Simulation summary

r²SCAN, for the best-conducting or the mean polarisation run on Ag5Au3Sn4O12 in P-62m, hexagonal, wavelength: 633, thickness: 10 finished: energy of the lowest plasmon for the best-conducting or the mean polarisation = 0.52 eV